First-principles data

Compound  Symmetry  System  Method  Result
Sr6Ag3AlSn2  #5  uniaxially strained by +2% along [001], zero transverse strain  MS1  density of states N(E) averaged over approximately EF ± 0.4 eV 0.667 states/eV per atom
SnIn4Te7  P-3m1  on the lattice of SnSb4Te7  rVV10  density of states N(E) averaged over approximately EF ± 0.4 eV 0.422 states/eV per atom
Mo3RuCN  C2  -  DFT-HSE06  density of states N(E) averaged over approximately EF ± 0.4 eV 0.472 states/eV per atom
Ti8Fe2ZnCd  #139  -  r2SCAN+rVV10  density of states N(E) averaged over approximately EF ± 0.4 eV 0.697 states/eV per atom
Si6GeCSn4  C2  +2.4% biaxial strain in the (001) plane  TPSS  density of states N(E) averaged over approximately EF ± 0.4 eV 0.150 states/eV per atom
Sc2MnFeAu8  #139  -  DFT-PBEsol  density of states N(E) averaged over approximately EF ± 0.4 eV 0.533 states/eV per atom; DOS spin polarization near EF -30.87 %; max. atomic spin moment ms 3.951 μB
TiMoN2  #174  cell parameters taken from ZrMoN2  DFT-PBEsol  density of states N(E) averaged over approximately EF ± 0.4 eV 0.250 states/eV per atom
Ta2Mo2S7Se  #156  -  rVV10  density of states N(E) averaged over approximately EF ± 0.4 eV 0.356 states/eV per atom; Voigt–Reuss–Hill shear modulus 28.60 GPa; aggregate Young's modulus Y (VRH) 73.11 GPa; elastic stiffness c11 186.7 GPa; elastic stiffness c12 58.99 GPa; elastic stiffness c13 11.35 GPa
SrPdGe3  #42  -  DFT (LDA)  density of states N(E) averaged over approximately EF ± 0.4 eV 0.325 states/eV per atom
CrCu4  #12  -  DFT-r2SCAN  density of states N(E) averaged over approximately EF ± 0.4 eV 0.623 states/eV per atom; highest Gamma-point phonon wavenumber of the calculated cell 278.4 cm-1
BaSr2ZrAl2O9  P-3m1  +0.5% biaxial strain in the (0001) plane  DFT-PBEsol  density of states N(E) averaged over approximately EF ± 0.4 eV 0.634 states/eV per atom; E_strain 0.553 meV per atom; ⟨σ∥⟩ (tension positive) 1.432 GPa
FePd2Cu  #69  -  DFT-r2SCAN  density of states N(E) averaged over approximately EF ± 0.4 eV 0.432 states/eV per atom; DOS spin polarization near EF -48.04 %; max. atomic spin moment ms 3.476 μB
TiAlRu2  #12  -  DFT-r2SCAN  density of states N(E) averaged over approximately EF ± 0.4 eV 0.594 states/eV per atom; highest Gamma-point phonon wavenumber of the calculated cell 348.1 cm-1
TaHf2AlB8  #191  cell parameters taken from TaNb2AlB8  MS-PBEl  density of states N(E) averaged over approximately EF ± 0.4 eV 0.169 states/eV per atom
ZrTi2Co6Ge3  #71  -  DFT (LDA)  density of states N(E) averaged over approximately EF ± 0.4 eV 0.764 states/eV per atom; DOS spin polarization near EF -13.63 %; max. atomic spin moment ms 0.825 μB
Pt3Se4Te2  #12  -  DFT (LDA)  density of states N(E) averaged over approximately EF ± 0.4 eV 0.333 states/eV per atom
ZrV3B8  #191  -  DFT-r2SCAN  density of states N(E) averaged over approximately EF ± 0.4 eV 0.337 states/eV per atom
YNi2SiAs  Fmm2  -  rMS-RPBEl  density of states N(E) averaged over approximately EF ± 0.4 eV 0.490 states/eV per atom
Nb2Ni4Al3Ge3  #139  at a pressure of 20 GPa  DFT (LDA)  density of states N(E) averaged over approximately EF ± 0.4 eV 0.333 states/eV per atom
Fe8Co2SnSi  I4/mmm  -  DFT (LDA)  density of states N(E) averaged over approximately EF ± 0.4 eV 1.018 states/eV per atom; DOS spin polarization near EF -26.83 %; max. atomic spin moment ms 2.627 μB
FeMn4  I4/m  at 12 GPa  DFT (LDA)  density of states N(E) averaged over approximately EF ± 0.4 eV 1.196 states/eV per atom; max. atomic spin moment ms 1.346 μB
HfNb2Ru3N6  #149  -  PBEsol+SOC  density of states N(E) averaged over approximately EF ± 0.4 eV 0.502 states/eV per atom
PdNi2Ga  #123  -  PBEsol+SOC  density of states N(E) averaged over approximately EF ± 0.4 eV 0.988 states/eV per atom; max. atomic spin moment ms 0.359 μB; largest single-atom μ_orb (magnitude) 0.027 μB
TiZr5N6  #123  -  DFT-r2SCAN  density of states N(E) averaged over approximately EF ± 0.4 eV 0.355 states/eV per atom